First-principles data

HgRhF6 [R-3]; HSE06; net moment 0.12 μB/atom
PdFeOTe [P4/nmm], at 3 GPa; HSE06; net moment 1.06 μB/atom
Na2LiRhH6 [P-3m1, no. 164], (0001) plane strained biaxially by +0.8%; HSE06 (remark: without LO-TO splitting); top optical phonon 1930 cm-1
CsRb3S2 [P-4m2, no. 115]; SevenNet-l3i5 (machine-learned potential); shear modulus (Hill average) 5.63 GPa; Young's modulus (Hill average) 14.95 GPa; elastic constant C11 21.73 GPa; elastic constant C12 13.70 GPa; elastic constant C13 7.85 GPa; elastic constant C33 27.49 GPa
AgCuC2 [C2/m, no. 12]; r2SCAN; Poisson's ratio (Hill average) 0.388; longitudinal speed of sound in a polycrystal 5.249 km/s; transverse speed of sound in a polycrystal 2.248 km/s; elastic Debye temperature 334.3 K
Cu2ZrS3 [C2/m, no. 12]; r2SCAN; energy of formation -1.05 eV/atom
Hg4As5P3 [P1, no. 1]; PET-OMat-S (machine-learned potential); shear modulus (Hill average) 19.94 GPa; Young's modulus (Hill average) 51.82 GPa; highest zone-centre vibration of the computed cell 344.8 cm⁻¹; energy of mixing from HgP2 and HgAs2 in the Pna21 structure 25.98 meV/atom; Poisson's ratio (Hill average) 0.300; longitudinal speed of sound in a polycrystal 3.288 km/s
MnCo4Ga3 [R-3m], -3.6% biaxial strain in the (0001) plane; r2SCAN; volume 11.1 Å³/atom
NaLiBeS2 [Ima2, no. 46]; r2SCAN; mean electron mass 0.79 m_e
CaPdAlSi2 [I-4m2, no. 119], (100) plane strained biaxially by +1.2%; r2SCAN; density of states within about 0.2 eV of the Fermi level 0.207 states/eV per atom; energy relative to the unstrained cell 3.289 meV/atom; mean in-plane stress, positive in tension 2.463 GPa
BaSrS2O8 [R-3, no. 148]; r2SCAN+D3(BJ); lowest optical phonon at the zone centre (negative if imaginary) 76.15 cm⁻¹; mean electronic relative permittivity 2.609; long-wavelength refractive index (mean over directions) 1.615; birefringence (extraordinary less ordinary index) -0.022
Sc2SeTe2 [R-3m, no. 166], [1-100]–[11-20] shear strain: +1.5%; r2SCAN+rVV10; mean distance to the nearest neighbour 2.820 Å; shortest distance from Sc to its first shell of neighbours 2.813 Å; longest distance from Sc to its first shell of neighbours 2.883 Å
HfZrO4 [Pmn2_1, no. 31]; r2SCAN+D3(BJ) (remark: doubtful: it includes the strain energy of another functional's geometry); energy of mixing from HfO2 and ZrO2 in the Pnma structure 0.509 meV/atom
MgGeAs2 [Pna21]; PET-MAD-S 1.6 (machine-learned potential); shear modulus (Hill average) 26.61 GPa; Young's modulus (Hill average) 69.07 GPa; Poisson's ratio (Hill average) 0.297; longitudinal speed of sound in a polycrystal 4.736 km/s; transverse speed of sound in a polycrystal 2.543 km/s; elastic Debye temperature 289.5 K
NaAgC2 [P4/mmm, no. 123]; mBJ; calculated band gap 2.01 eV
CrAu8 [I4/mmm]; HSEsol; volume 16.8 Å³/atom
MgCd3Te4 [R3m, no. 160]; r2SCAN; volume 34.9 Å³/atom
half-Heusler MgCuSb; mBEEF; energy of formation -0.36 eV/atom
Sn2GeSi [Pmm2, no. 25]; PBEsol (remark: without LO-TO splitting); top optical phonon 337 cm-1
Ag2Au2SnSb [P4mm, no. 99]; PBEsol; elastic constant C33 139.2 GPa; elastic constant C44 20.66 GPa; Poisson's ratio (Hill average) 0.396; longitudinal speed of sound in a polycrystal 3.356 km/s; transverse speed of sound in a polycrystal 1.391 km/s; elastic Debye temperature 172.8 K
L10 NiFe [P4/mmm]; r2SCAN; density of states within about 0.2 eV of the Fermi level 0.635 states/eV per atom; mean Fermi velocity 4.853 10⁵ m/s; spin polarisation near the Fermi level -53.29 %; largest spin moment on one atom 2.971 μB; vs experiment: Fe0.5Ni0.5 (alloy, Fm-3m): ordered moment 2.54 μB (single crystal, for Fe, 300 K, disordered, neutron scattering)
Pb4HgS3Se2 [I4mm, no. 107]; r2SCAN+SOC; density of states within about 0.2 eV of the Fermi level 0.058 states/eV per atom
Ru3Zn [P-6m2], +2% biaxial strain in the (10-10) plane, other dimensions held; r2SCAN+SOC; density of states within about 0.2 eV of the Fermi level 0.578 states/eV per atom; mean Fermi velocity 5.015 10⁵ m/s
SrCaNI [P-3m1, no. 164]; r2SCAN+rVV10+SOC; volume 24.4 Å³/atom
CuCdInS3 [Cm, no. 8]; PBEsol (remark: without LO-TO splitting); top optical phonon 326 cm-1
GaAlPN [Pmm2, no. 25]; PBEsol; transverse speed of sound in a polycrystal 4.050 km/s; elastic Debye temperature 543.6 K
Ca2ScC3 [Immm, no. 71], keeping the Ca2ScO3 lattice; r2SCAN; mean distance to the nearest neighbour 2.244 Å; mean distance from the C site to its 6 nearest neighbours 2.339 Å
Nb4Mo3Pt [Pmmm, no. 47], (001) plane strained biaxially by +1.5%; r2SCAN; volume 16.9 Å³/atom
Co2Sn3 [P-3m1, no. 164]; LDA; elastic constant C33 209.6 GPa; elastic constant C44 60.81 GPa; Poisson's ratio (Hill average) 0.349; longitudinal speed of sound in a polycrystal 4.382 km/s; transverse speed of sound in a polycrystal 2.110 km/s; elastic Debye temperature 275.3 K
RbNaZnO2 [I4mm, no. 107]; G0W0+BSE; binding energy of the lowest direct exciton 1.202 eV; refractive index at 589 nm with excitons 1.752
SrSn2SbAs [C2/m]; r2SCAN; mean distance from Sb to its 6 nearest neighbours 3.120 Å; mean distance from As to its 6 nearest neighbours 3.027 Å
rock-salt BaO [Fm-3m, no. 225]; PET-OMAD-S+D3(BJ) (machine-learned potential); volume 20.3 Å³/atom